DD-PBE0 + transition-state theory with r²SCAN prefactors gives missing oxygen atom in a low-density amorphous InGaZnO4 network of 5.24 g/cm³ (168-atom supercell, sample 5) (remark: a learned potential made the glass; not checked against measurements; corrected for the glass's own relaxation) a log₁₀(D / cm² s⁻¹) in charge state +2 at 100 °C of -29.2, a log₁₀(D / cm² s⁻¹) in charge state +2 at 200 °C of -23.0, a log₁₀(D / cm² s⁻¹) in charge state +2 at 300 °C of -18.9 and a log₁₀(D / cm² s⁻¹) in charge state +2 at 400 °C of -16.1.
HISS + transition-state theory with r²SCAN prefactors predicts that oxygen vacancy (V_O) in amorphous indium gallium zinc oxide with In:Ga:Zn = 1:3:6 (154-atom supercell, sample 8) (remark: a learned potential made the glass; not checked against measurements) has a log10 of the defect diffusion coefficient in cm²/s at 100 °C, with the Fermi level at the CBM and trapping at charge 0 of -26.1, a log10 of the defect diffusion coefficient in cm²/s at 200 °C, with the Fermi level at the CBM and trapping at charge 0 of -20.8, a log10 of the defect diffusion coefficient in cm²/s at 300 °C, with the Fermi level at the CBM and trapping at charge 0 of -17.3 and a log10 of the defect diffusion coefficient in cm²/s at 400 °C, with the Fermi level at the CBM and trapping at charge 0 of -14.8.
DD-PBE0 + transition-state theory with r²SCAN prefactors gives oxygen vacancy (V_O) in amorphous indium gallium zinc oxide with In:Ga:Zn = 1:2:1 (171-atom supercell, sample 2) (remark: a learned potential made the glass; not checked against measurements; corrected for the glass's own relaxation) a log₁₀(D / cm² s⁻¹) in charge state +2 at 100 °C of -18.7, a log₁₀(D / cm² s⁻¹) in charge state +2 at 200 °C of -15.4, a log₁₀(D / cm² s⁻¹) in charge state +2 at 300 °C of -13.2 and a log₁₀(D / cm² s⁻¹) in charge state +2 at 400 °C of -11.8.
DD-PBE0 + transition-state theory with r²SCAN prefactors predicts that V_O defect in amorphous Ga-Zn oxide, Ga/Zn = 5/1 (174-atom supercell, sample 7) (remark: a learned potential made the glass; not checked against measurements; the highest saddle's energy is only estimated) has a log10 of the defect diffusion coefficient in cm²/s at 100 °C, with the Fermi level at the CBM and trapping at charge 0 of -43.4, a log10 of the defect diffusion coefficient in cm²/s at 200 °C, with the Fermi level at the CBM and trapping at charge 0 of -34.5, a log10 of the defect diffusion coefficient in cm²/s at 300 °C, with the Fermi level at the CBM and trapping at charge 0 of -28.6 and a log10 of the defect diffusion coefficient in cm²/s at 400 °C, with the Fermi level at the CBM and trapping at charge 0 of -24.5.